Computed values

According to DD-PBE0 on HSE06 geometries, Mg at the Al position complexed with Sc at the Al position (Mg$_{\mathrm{Al}}$–Sc$_{\mathrm{Al}}$) in AlN (charge 0, spin 1/2, about Cs symmetry, nucleus: N with 4 Al at 1.89 Å, 2.9 Å from the atom with the most spin, mean of 2 alike) has an isotropic part of the nitrogen-14 hyperfine tensor of 2.57 MHz, a dipolar hyperfine coupling T of ¹⁴N (A∥ = A$_{iso}$ + 2T) of 3.12 MHz, a C$_{Q}$(¹⁴N) of 0.36 MHz and a net unpaired spin inside the atomic Voronoi polyhedron of 0.055 electrons.